When Ge (Fd-3m) is measured, the defect level below the conduction band is 14.17 meV (for As, donor, ground state 1s(A1)). When Ge (phase not stated) is measured, the defect level below the conduction band is 0.014 eV (for As, 4.2 K, donor, optical ionization energy, infrared absorption). Substitutional As (AsGe) in 4H-germanium (4f site at (1/3, 2/3, 0.16)) was studied in HSE, where its trap level Et − Ev (+1/0) equals 0.57 eV and its trap depth Ec − Et (+1/0) equals 0.00 eV.

Within HSE, the PbSe3(001) surface (P21/m, monoclinic) (Se termination above Pb, from the bulk band edges) is found to have an E_vac − E_VBM of 4.95 eV.